* PdAl2 (space group Fm-3m, no. 225), antimony replacing palladium (SbPd), 1 in 16: OFR2 (remark: doubtful: it includes the strain energy of another functional's geometry) ΔE_sub 1.82 eV
* NiAs-type AlP (space group P63/mmc, no. 194), oxygen replacing phosphorus (OP), 1 in 24: HSE06 hybrid DFT (remark: doubtful: it includes the strain energy of another functional's geometry) ΔE_sub -3.12 eV
* Hg2Mo2O7 (space group P2/c, no. 13), tungsten replacing molybdenum (WMo), 1 in 8: r2SCAN meta-GGA (remark: doubtful) ΔE_sub -0.84 eV
* tetrataenite (NiFe), antimony replacing iron (SbFe), 1 in 16: r2SCAN meta-GGA ΔE_sub 0.66 eV
* body-centered cubic Nb, substitutional iron impurity (FeNb), 1 in 32: DFT-LDA (remark: doubtful: it includes the strain energy of another functional's geometry) ΔE_sub -0.04 eV
* Ca2CoTeO6 (space group P21/c), Sr substituting for Ca, 1 in 8: DFT (PBEsol) ΔE_sub 0.28 eV
* Sr8Pd5Au (space group I-4, no. 82), barium replacing strontium (BaSr) (next to 1 Au and 2 Pd), 1 in 16: MACE-MPA-0 (machine-learned potential) ΔE_sub 0.14 eV
* WTi2C2Si (space group P63/mmc, no. 194), tin replacing silicon (SnSi), 1 in 8: AM05 (remark: doubtful: it includes the strain energy of another functional's geometry) ΔE_sub 0.59 eV
* Ba2Si (space group P31m, no. 157), bismuth replacing silicon (BiSi) (3-fold site), 1 in 9: r2SCAN+D3(BJ) ΔE_sub -1.57 eV
* K2AuAgO4 (space group Pm, no. 6), mercury replacing silver (HgAg), 1 in 4: rMS-RPBEl (remark: doubtful: it includes the strain energy of another functional's geometry) ΔE_sub 0.46 eV
* Ti3Ni4 (space group R-3, no. 148), lanthanum replacing titanium (LaTi), 1 in 12: r2SCAN meta-GGA ΔE_sub 1.42 eV
* CuNiIrS4 (space group Imma, no. 74), aluminum replacing iridium (AlIr), 1 in 4: vdW-DF-C09 (remark: doubtful: it includes the strain energy of another functional's geometry) ΔE_sub -1.95 eV
* La3CrAlS7 (space group P63, no. 173), arsenic replacing sulfur (AsS) (site 1 of 3), 1 in 14: r2SCAN+rVV10 ΔE_sub 2.52 eV
* Mg4LaZn8 (space group C2/m, no. 12), cadmium replacing magnesium (CdMg), 1 in 8: vdW-DF (remark: doubtful: it includes the strain energy of another functional's geometry) ΔE_sub 0.12 eV
* RhPtSi (space group F-43m, no. 216), zinc replacing platinum (ZnPt), 1 in 8: optB88-vdW (remark: doubtful: it includes the strain energy of another functional's geometry) ΔE_sub 0.93 eV
* Ta2NbN3 (space group P-6), Pb substituting for Nb, 1 in 6: PET-OMat-S (machine-learned potential) ΔE_sub 6.62 eV
* Cs2Tl3Br5 (space group C2/m, no. 12), indium replacing thallium (InTl) (6-fold site), 1 in 9: DFT (PBEsol) ΔE_sub 0.43 eV
* FeAl6 (space group Cmcm, no. 63), gallium replacing aluminum (GaAl) (site 2 of 3), 1 in 24: r2SCAN meta-GGA ΔE_sub 0.19 eV
* In7As4Sb3 (space group R3, no. 146), silicon replacing arsenic (SiAs) (site 2 of 2), 1 in 8: DFT (PBEsol) ΔE_sub 1.32 eV
* IrO2 (space group Pa-3), Cl substituting for O, 1 in 16: SevenNet-l3i5 (machine-learned potential) ΔE_sub 2.54 eV
* Ta2Nb4As3P3 (space group C2, no. 5), antimony replacing phosphorus (SbP) (next to 3 Nb and 3 Ta), 1 in 9: r2SCAN+D3(BJ)-ATM ΔE_sub 2.55 eV
* Pd2InS3 (space group P-3m1), Pb substituting for In, 1 in 6: rMS-RPBEl (remark: doubtful: it includes the strain energy of another functional's geometry) ΔE_sub 0.35 eV
* La5P4S (space group C2/m), B substituting for P (site 1 of 2), 1 in 12: DFT-LDA (remark: doubtful: it includes the strain energy of another functional's geometry) ΔE_sub 4.49 eV
* Pb6Sn2Se7Te (space group Pm, no. 6), antimony replacing selenium (SbSe) (site 4 of 7), 1 in 14: DFT-LDA (remark: doubtful: it includes the strain energy of another functional's geometry) ΔE_sub 1.42 eV